Crystal	Space group	Case	Method	Remark	VBM depth below vacuum [eV]
PbFAt	-	Sb dopant on a Pb site in a sheet, substitution level 1/8	r2SCAN	doubtful	5.14
Al5PSb4	I-4	(100) surface, 9.5 Å film	PBEsol	-	4.64
cubic InNaFr2F6	Fm-3m	(110) surface, t_film = 12.7 Å	r2SCAN+SOC	-	7.74
trigonal ZnCd2SSe2	P3m1	(11-20) surface, t_film = 8.3 Å	HSE06	-	6.42
YBr3	-	neutral antisite Br on the Y sublattice in a sheet, 32 atoms/cell	HSEsol	-	7.50
monoclinic SrTeO4	P2/c	(001) surface, t_film = 10.6 Å	LDA	-	6.41
layered RhLiO2	-	(11-20) surface, t_film = 6.1 Å	HSE06	-	5.10
CdSnO3	Pnma	(100) surface, 8.4 Å film	LDA	-	6.67
trigonal Al3InN2P2	P3m1	(11-20) surface, t_film = 8.8 Å	SOGGA	-	4.66
Na2KP	-	(110)-oriented slab, ca. 8 Å thick, in the ordered crystal's own setting, outermost Na sites occupied by Li	r2SCAN	-	3.23
CaV2O6	C2/c	(001) surface, 11.1 Å film	HSE12	-	8.32
tetragonal TlAgI2	I4/mcm	(100) surface, t_film = 8.2 Å	HSE06	-	6.56